Simulation summary

clean (111) surface of copper, surface Cu atom (bonded to 9 Cu, and to O of the adsorbate; 0.1 Å above the adsorbate-free surface's top heavy atom) beside the adsorbed product of the step MoO2Cl* → MoO2* + Cl* (earlier: MoO2Cl2 dissociates at its bond to Cl), coverage = 1.14/nm2; r2SCAN+rVV10 (remark: the product may have lower forms); d$_{min}$(Cu–Cu) 2.47 Å; maximum Cu–Cu bond length 2.64 Å; Cu–O bond length to the adsorbate 2.03 Å